SnMgAsP [Cc] (at a temperature of 300 K) was studied in r2SCAN+rVV10, where its a-axis lattice thermal conductivity of a single 100 nm grain equals 5.2 W/(m K), its intragrain lattice thermal conductivity along b for a grain size of 100 nm equals 4.6 W/(m K) and its lattice thermal conductivity κ_L of an individual 100 nm crystallite along the c axis equals 5.4 W/(m K).